Computed values

gaseous YCp2(SH), name: bis(cyclopentadienyl)(sulfanyl)yttrium; ωB97M-V//ωB97X-D3(BJ) (remark: not checked against measurements); vertical ionization energy: 8.58 eV; adiabatic ionization energy: 7.99 eV; vertical electron affinity: 0.17 eV; adiabatic electron affinity: 0.33 eV; anion vertical detachment energy: 0.39 eV